Simulation summary

Q: What does DFT (LDA) give for Ga2AlPAs2 in Imm2 (-2% isotropic strain within the (010) plane)?
A: The volume is 21 Å³/atom.

Q: What does MACE-MPA-0 (machine-learned potential) give for NaCrO2 in C2/m?
A: The volume is 11 Å³/atom.